[r2SCAN] Pd3PtB2 in Pm: rigidity modulus = 45.9 GPa, elastic modulus (E) = 128 GPa, Poisson ratio (ν) = 0.39, mass density = 11.6 g/cc, K = 194 GPa, universal elastic anisotropy (AU) = 2.2
[r2SCAN] Ca4Au5In in P4/mmm, No. 123: rigidity modulus = 16.4 GPa, elastic modulus (E) = 44.9 GPa, Poisson ratio (ν) = 0.37, mass density = 9.15 g/cc, K = 58.0 GPa, universal elastic anisotropy (AU) = 0.35
[r2SCAN] Mg5Au6 in Immm, No. 71: rigidity modulus = 25.8 GPa, elastic modulus (E) = 70.5 GPa, Poisson ratio (ν) = 0.37, mass density = 10.9 g/cc, K = 88.4 GPa, universal elastic anisotropy (AU) = 0.64
[r2SCAN] beta-potassium borohydride: rigidity modulus = 10.1 GPa, elastic modulus (E) = 25.1 GPa, Poisson ratio (ν) = 0.25, mass density = 1.25 g/cc, K = 16.5 GPa, universal elastic anisotropy (AU) = 1.1 [experiment: KBH4 (Fm-3m): density = 1.178 g/cm³]
[r2SCAN+rVV10] SrMgSn2Se4 in P2/m, No. 10: rigidity modulus = 29.4 GPa, elastic modulus (E) = 74.7 GPa, Poisson ratio (ν) = 0.27, mass density = 5.19 g/cc, K = 54.5 GPa, universal elastic anisotropy (AU) = 1.2
[r2SCAN] Hf3PdPt2ZnIn2 in Amm2, No. 38: rigidity modulus = 70.6 GPa, elastic modulus (E) = 184 GPa, Poisson ratio (ν) = 0.30, mass density = 13.3 g/cc, K = 152 GPa, universal elastic anisotropy (AU) = 0.22
[r2SCAN] Zr2Rh5Ge in Pbam, No. 55: rigidity modulus = 94.1 GPa, elastic modulus (E) = 247 GPa, Poisson ratio (ν) = 0.31, mass density = 10.5 g/cc, K = 216 GPa, universal elastic anisotropy (AU) = 0.24
[r2SCAN] Sr3CaPtO6 in R-3c, No. 167: rigidity modulus = 63.0 GPa, elastic modulus (E) = 159 GPa, Poisson ratio (ν) = 0.26, mass density = 6.27 g/cc, K = 112 GPa, universal elastic anisotropy (AU) = 0.19
[r2SCAN+rVV10] Ta2VS6 in C2/m, No. 12: rigidity modulus = 23.8 GPa, elastic modulus (E) = 58.6 GPa, Poisson ratio (ν) = 0.23, mass density = 5.57 g/cc, K = 31.1 GPa, universal elastic anisotropy (AU) = 7.6
[r2SCAN] BaMg2CoGa in P4/mmm, No. 123: rigidity modulus = 31.5 GPa, elastic modulus (E) = 76.5 GPa, Poisson ratio (ν) = 0.22, mass density = 4.40 g/cc, K = 44.5 GPa, universal elastic anisotropy (AU) = 1.9
[r2SCAN] ZrNb3Ga2C2 in P3m1, No. 156: rigidity modulus = 108 GPa, elastic modulus (E) = 268 GPa, Poisson ratio (ν) = 0.25, mass density = 7.38 g/cc, K = 175 GPa, universal elastic anisotropy (AU) = 0.12
[r2SCAN] Y4GaS3 in I4/mmm: rigidity modulus = 55.7 GPa, elastic modulus (E) = 137 GPa, Poisson ratio (ν) = 0.23, mass density = 4.84 g/cc, K = 84.2 GPa, universal elastic anisotropy (AU) = 0.76
[r2SCAN+U] BaTi4O6 in Pmm2: rigidity modulus = 98.4 GPa, elastic modulus (E) = 248 GPa, Poisson ratio (ν) = 0.26, mass density = 5.26 g/cc, K = 174 GPa, universal elastic anisotropy (AU) = 0.20
[r2SCAN] Sc3ZnN in Cmmm: rigidity modulus = 70.7 GPa, elastic modulus (E) = 172 GPa, Poisson ratio (ν) = 0.22, mass density = 4.19 g/cc, K = 100 GPa, universal elastic anisotropy (AU) = 0.37
[r2SCAN] La2Au4Ga3Si in P-4m2, No. 115: rigidity modulus = 36.7 GPa, elastic modulus (E) = 98.6 GPa, Poisson ratio (ν) = 0.34, mass density = 10.5 g/cc, K = 104 GPa, universal elastic anisotropy (AU) = 0.37
[r2SCAN] Zr6MnAu in I4/mmm, No. 139: rigidity modulus = 34.1 GPa, elastic modulus (E) = 91.8 GPa, Poisson ratio (ν) = 0.35, mass density = 7.81 g/cc, K = 99.2 GPa, universal elastic anisotropy (AU) = 2.7